{"compound": "gas-phase dissociation Pt(CO)2(PMe3) → Pt(CO)(PMe3) + CO", "method": "ωB97M-V//ωB97X-D3(BJ)", "remark": "not checked against measurements", "D_0 [eV]": 0.93}
{"compound": "(101)-oriented alpha-cristobalite SiO2 with 4.9 Q3 Si-OH surface sites per nm²", "system": "band of the symmetric Si-O stretch of O bonded to two Si (mixed with the symmetric Si-O stretch of O bonded to C and Si; skeletal bend at Si bonded to four O; one mode per cell) at the reacting site after the step O-H* + Si(nPr)(OMe)3 → O-Si(OMe)3* + C3H8, 1.6 nm² supercell", "method": "r2SCAN+rVV10", "remark": "such values missed their lab check in r2SCAN+rVV10; the product may have lower forms", "band position (harmonic approximation) [cm⁻¹]": 780}
{"compound": "hexagonal Al0.75Sc0.25N (layered, basal planes fixed flat) with site occupancies of 2.08% Hf (cation) and 2.08% C (anion)", "system": "unstressed, disorder represented by a single Al35Sc12HfCN47 quasirandom cell", "method": "DFT-LDA", "remark": "not checked against measurements", "E − Ewz [meV per formula unit]": 59.9}
{"compound": "clean In0.5Ga0.5As(110) surface", "system": "surface As atom (bonded to 2 Ga and In, and to Si of the adsorbate; 0.5 Å below the adsorbate-free surface's top heavy atom) beside reacted SiH2Cl2 (split into ClH2Si (on As) and Cl (on Ga)), adsorbed at a surface density of 0.69 × 10¹⁴ per cm²", "method": "HSE06 ΔSCF on r2SCAN+rVV10 geometries", "remark": "its lab check passed, but had no case like this; the alloy is an ordered stand-in; its calibration, in a metal, may not carry over; other products may be lower", "As 3d5/2 core ionization energy (relative to the vacuum level of the surface with no adsorbate, calibrated using one experimental peak) [eV]": 46.07}
{"compound": "ferroelectric orthorhombic HfO2", "system": "Hf-site Al neighboring the H interstitial (Al_Hf–H_i), charge -1, spin 1/2, about C1 symmetry, nucleus: Hf with 7 O at 2.03 to 2.27 Å, 5.91 Å from the atom with the most spin", "method": "r2SCAN on HSE06 geometries", "remark": "this charge is never the stable one; the electron may be partly the host's own", "N↑ − N↓ in the atom's Voronoi cell [electrons]": 0.004}
{"compound": "pristine GaAs(110)", "system": "etch step *GaCl + Cl2(g) → *GaCl-Cl + Cl (on 1 As), where Cl is shared with Ga (Cl2 splitting its Cl-Cl bond; once the site has reacted with 1 Cl2), 1.35 nm² supercell", "method": "r2SCAN+rVV10", "remark": "the molecule first splits at other atoms; the saddle covers only a later part of the step; so low a frequency is only rough", "lower bound on the imaginary frequency of the transition state [cm⁻¹]": 84}
{"compound": "beta-Ga2O3", "system": "O-site N (NO), -1 charged defect at the triply coordinated O position with two Ga neighbors on tetrahedral sites", "method": "PBEsol (partly with r2SCAN force constants) + T-matrix", "remark": "not checked against measurements; the defect's scattering is probably a little low; a charged defect's resonance can depend on the cell's size", "lowest phonon scattering resonance frequency (sharp or broad) from phase-shift analysis [THz]": 4.4}
{"compound": "reaction Hf(NH3)(Cp)* → Hf(NH2)(Cp)* + H* on Hf/N-terminated HfN(100)", "method": "harmonic transition-state theory on rev-vdW-DF2", "remark": "this method missed its lab check on barriers; the barrier may be too low, as DFT didn't follow the whole path", "log10 of the forward rate constant in s⁻¹ at 200 °C": 10.7, "log10 of the forward rate constant in s⁻¹ at 300 °C": 10.9, "log10 of the forward rate constant in s⁻¹ at 400 °C": 11.1, "log10 of the reverse rate constant in s⁻¹ at 300 °C, per site at unit coverages": -6.1}
{"compound": "heavily doped AlP (F-43m) with 3.12% substitution of P by Te ([Te] = 7.6×10²⁰ cm⁻³)", "system": "periodically doped with neutral impurities, r2SCAN cell parameters from before doping, excluding SOC", "method": "HSE06 on r2SCAN geometries", "remark": "not checked against measurements", "zone-folding-corrected Fermi velocity ratio vF(doped)/vF(undoped band)": 1.04, "fraction of spectral weight remaining in the unfolded band at the Fermi surface (FS) [%]": 87, "Te character of the band at the Fermi surface [%]": 3.1, "host band weight on the substitution site before doping (at the Fermi surface) [%]": 1.4}
{"compound": "elementary step HCOOH* → CHOH* + O* on Rh(111) precovered with 1.9 cyclopentadienyl groups per nm²", "system": "1.57 nm² surface supercell", "method": "harmonic transition-state theory on rev-vdW-DF2", "remark": "this method missed its lab check on clean surfaces' barriers; an adsorbed state may be short-lived", "log10 of the forward rate constant in s⁻¹ at 200 °C": 2.8, "log10 of the forward rate constant in s⁻¹ at 300 °C": 4.4, "log10 of the forward rate constant in s⁻¹ at 400 °C": 5.5}
{"compound": "H_i defect in amorphous In-Ga-Zn oxide, cation ratio In:Ga:Zn = 4:1:1", "system": "174-atom supercell, sample 4", "method": "DD-PBE0 + transition-state theory with r2SCAN prefactors", "remark": "a learned potential made the glass; the activation energy is too high, to judge by measurements", "common logarithm of the pre-exponential diffusion constant D₀ in cm² s⁻¹, charge state +1, 100 to 400 °C": -0.7}
{"compound": "HfZrO4", "space_group": "Pc", "system": "O-site N (NO), on the O sublattice with 2 Hf and 2 Zr neighbours, average bond length 2.19 Å, total magnetization 0 μB for q = +7 and 1 μB for q = +6, in a metastable structure at q = +6", "method": "DD-r2SCAN", "remark": "it has rearranged away from the named sites; one charge is never the lowest (negative U); an unsure charge correction; a lower structure may be missing; the host also self-traps holes; such barriers missed their lab check, and real ones can be far lower", "classical hole trapping barrier from configuration-coordinate potential energy curves, defect charge +6 before capture [eV]": 1.89, "Marcus-theory energy barrier to hole capture, initial charge +6 [eV]": 1.93}
{"compound": "Al(CH3)2Cl(ads) → Al(CH3)2(ads) + Cl(ads) on Al-terminated RuAl(100), acac-precovered at 2.5 nm⁻²", "system": "1.61 nm² cell, acac: acetylacetonate", "method": "rev-vdW-DF2", "remark": "this method missed its lab check on clean surfaces' barriers; the saddle has no imaginary mode on a rigid slab; any barrier to entering the layer is left out", "Ea,app (from the gas-phase reactant) [eV]": -0.77}
{"compound": "gaseous InH2I", "system": "name: dihydridoiodoindium", "method": "binary-encounter-Bethe (BEB) theory on G0W0 levels//ωB97X-D3(BJ)", "remark": "not checked against measurements", "total electron impact ionisation cross-section at 10 eV [Å²]": 0.134, "total electron impact ionisation cross-section at 12 eV [Å²]": 1.28, "total electron impact ionisation cross-section at 15 eV [Å²]": 3.26, "total electron impact ionisation cross-section at 20 eV [Å²]": 5.90, "total electron impact ionisation cross-section at 30 eV [Å²]": 8.89, "total electron impact ionisation cross-section at 50 eV [Å²]": 10.8}
{"compound": "β-Si3N4(0001) with 6.0 NH2 and 6.0 NH per nm²", "system": "band of the antisymmetric N-H stretch of weakly hydrogen-bonded NH2 bonded to Si (one mode per cell) at the reacting site after the step N-H* + Si(nPr)(OMe)3 → N-Si(nPr)(OMe)2* + MeOH, 1.5 nm² cell", "method": "r2SCAN+rVV10", "remark": "not checked against measurements; the product may have lower forms", "surface-normal component of the infrared intensity per cell [km/mol]": 6.4}
{"compound": "F-substituted bixbyite In2O3(111) (initially bare, 6.8 O nm⁻² replaced, 2 F for each)", "system": "reaction O(surface) + 2 HF(g) → 2 F(surface) + H2O(g), surface unit cell of 1.78 nm²", "method": "HSE06//r2SCAN+rVV10", "remark": "not checked against measurements; a rebuilt layer, which a real surface needn't reach", "incremental reaction energy, averaged from 5.1 per nm² up to this coverage [eV]": -1.10}
{"compound": "bare w-ZnO(10-10)", "system": "surface Zn atom (bonded to 3 O, and to N of the adsorbate; 0.1 Å above the adsorbate-free surface's top heavy atom; one of 2 alike) beside the adsorbed product of the step ZrCp(NMe2)3 → Zr(C5H5)(NMe2)2* + NMe2*, adsorbed at a surface density of 0.75 × 10¹⁴ per cm²", "method": "r2SCAN+rVV10", "remark": "the product may have lower forms", "smallest bonded Zn–O distance [angstrom]": 1.93, "largest bonded Zn–O distance [angstrom]": 2.05, "zinc–nitrogen bond distance to the adsorbate [angstrom]": 2.06}
{"compound": "Mo-O bond-breaking step in wet etching of MoO3 (modeled by the MoO2(OH)-OMoO2OH cluster) by liquid water", "system": "hydrolysis route, +1 explicit H2O, neat water", "method": "ωB97M-V/SMD//B3LYP-D4", "remark": "this method missed its lab check; includes the metal's uptake of water; the metal may hold too few waters; forms with a further bridge, which can be much lower, were left out", "electronic energy ΔE of the prereaction complex referenced to the free reactants [kJ mol⁻¹]": -58.1, "electronic energy of the transition state relative to the separated reactants (Mo-O breaks and 2 H transfers) [kJ/mol]": -11.7, "electronic energy of the exit-channel complex relative to the separated-reactant asymptote [kJ mol⁻¹]": -29.7}
{"compound": "RhSi", "space_group": "Pnma", "system": "Mo migration by the interstitial mechanism, axes b < a < c", "method": "r²SCAN", "QTAIM (Bader) net atomic charge of Mo at the saddle point [e]": 0.42, "Mo magnetic moment at the saddle point [Bohr magnetons]": 0, "relaxation volume at the saddle point [Å³]": 21.7, "shortest Mo-Si interatomic distance at the saddle point [angstrom]": 2.34, "shortest Mo-Rh interatomic distance at the saddle point [angstrom]": 2.47}
{"compound": "gas-phase dissociative ionization e⁻ + LaH(OiPr)2 → LaH(OiPr) + OiPr⁺ (rearranged) + 2 e⁻", "method": "r2SCAN-D4//ωB97X-D3(BJ)", "remark": "not checked against measurements", "thermodynamic threshold energy at 0 K [eV]": 10.29}
{"compound": "TaSi2", "space_group": "P6222", "system": "migration of the S interstitial, in its stable configuration S displaces Si and occupies its site, along [001], where diffusion is fastest, H2S and H2 partial pressures of 1 bar each, dilute limit assumed, compound formation neglected", "method": "r2SCAN + harmonic transition-state theory", "remark": "not checked against measurements; one saddle of the network is mostly a move of host atoms, with an assumed prefactor; reaching this path from the most stable site may cost more", "log10 P (permeability in atoms/m/s, T = 100 °C)": -63.9, "log10 P (permeability in atoms/m/s, T = 400 °C)": -26.8, "log10 P (permeability in atoms/m/s, T = 800 °C)": -9.5}
{"compound": "Ni2Si", "space_group": "Pnma", "system": "Ni-site Ru (RuNi), most favorable crystallographically distinct site", "method": "r²SCAN", "remark": "not checked against measurements", "heat of solution of ruthenium (references: bulk Ru and bulk Ni) [eV]": 0.07}
{"compound": "substitutional N on an O site near the amorphous Al2O3/amorphous InGaZnO4 interface", "system": "1.8 Å deep in the a-InGaZnO4 layer measured from interface 2, bonded to 2 In and 2 Zn", "method": "r²SCAN", "remark": "one site in one model; the same calculation in HSE06 missed its lab check", "defect effective U parameter centered on charge state 0 [eV]": 0.28}
{"compound": "In replacing As near the interface of HfO2 on In-terminated InAs(001)", "system": "1.1 Å into the InAs from interface 2, the lower cation-terminated (001) face of InAs against HfO2, at a site bonded to 4 In", "method": "TASK", "remark": "one site in one model; shallow levels aren't counted; includes a wider rearrangement of the stack", "stable charge state at the VBM of InAs [e]": 4, "stable defect charge state at EF = EC of InAs [e]": -1}